DFT results

* bare Si(100), with buckled dimers (p(2×2)), surface Si atom (bonded to 3 Si, and to Si of the adsorbate; 0.4 Å below the adsorbate-free surface's top heavy atom; one of 2 alike) beside reacted SiCl2 (split into ClSi (on Si) and Cl (on Si)), coverage 0.85 per nm²: r2SCAN+rVV10 (remark: other products may be lower) minimum bond distance r$_{min}$(Si–Si) 2.40 Å, max. Si-Si bond distance 2.41 Å, Si–Si bond length to the adsorbate 2.38 Å